Computed values

1. CaCNP (No. 160): HSEsol calculated smallest valence-to-conduction band gap at the same k-point 2.598 eV
2. ordered NbAs0.25P0.75 (No. 5), +2% biaxial strain in the (010) plane: DFT-PBEsol unit cell dimension a 4.832 Å, cell length b 11.16 Å, lattice parameter c 4.832 Å, volumetric mass density 6.875 g/cm³, avg. NN distance r_NN 2.543 Å, shortest Nb–neighbor distance in the first coordination shell 2.520 Å